Calculated properties

| Compound | System | Method | Remark | Integrated IR absorption intensity per cell, polarised along the surface normal [km/mol] |
|---|---|---|---|---|
| amorphous Al2O3 with 7.2 OH per nm² | band of the Hf-Cl stretch of Cl bonded to Hf (one mode per cell) at the reacting site after the step O-H* + HfCl4 → O-HfCl3* + HCl, 1.1 nm² cell | rev-vdW-DF2 | not checked against measurements; one small patch, and a learned potential made the glass; other bonds also changed, which the equation doesn't show; the product may have lower forms; less sure, as it couples to atoms that were held | 21 |